Task: estimate the LDA+U result for PuCl3 (plutonium chloride) (space group #176) (remark: doubtful).
Answer: mean density of states in a window of roughly ±0.2 eV centred on EF 1.055 states/eV per atom and spin polarisation near the Fermi level 100 %

Q: What does r2SCAN give for zirconium at the titanium position (Zr_Ti) in TiClI2 (space group #40) (1 out of 8) (remark: doubtful: it includes the strain energy of another functional's geometry)?
A: The substitutional energy is -1.15 eV.

Q: What does optB88-vdW give for Si8C2Sn3Ge3 (space group C2)?
A: The mean density of states in a window of roughly ±0.4 eV centred on EF is 0.115 states/eV per atom.

Task: estimate the r2SCAN result for yttrium at the hafnium position (Y_Hf) (site 1 of 2) in BaSr2Hf3O9 (barium strontium hafnium oxide) (space group #123) (1 out of 6).
Answer: net spin magnetic moment per cell 1 μB and largest local magnetic moment (spin contribution) 0.101 μB

Task: estimate the vdW-DF-cx result for phosphorus at the nitrogen position (P_N) in AgBC4N4 (space group #215) (1 out of 16) (remark: doubtful: it includes the strain energy of another functional's geometry).
Answer: substitutional energy 1.89 eV

Q: What does PET-OMat-S (machine-learned potential) give for manganese at the molybdenum position (Mn_Mo) in TaMoSi (tantalum molybdenum silicide) (space group #189) (1 out of 9)?
A: The substitutional energy is 0.01 eV.

Q: What does N12 give for Pt substituting for Ga in Nb2GaC MAX phase (space group P63/mmc) (1 in 8) (remark: doubtful: it includes the strain energy of another functional's geometry)?
A: The substitutional energy is 0.31 eV.

Q: What does GAM give for ruthenium at the iridium position (Ru_Ir) in intermetallic IrSn (space group #164) (1 out of 18) (remark: doubtful: it includes the strain energy of another functional's geometry)?
A: The substitutional energy is 0.70 eV.